According to DFT (r2SCAN), NiSi (010) face, MnP-type, carrying 4.4 deposited oxygen atoms per square nanometre, put down at random and annealed (configurational average (2 samples), supercell area A = 114 Å²) has a mean Ni-O bond length between added atoms and the substrate of 1.98 Å and a mean Si-O bond length between added atoms and the substrate of 1.67 Å.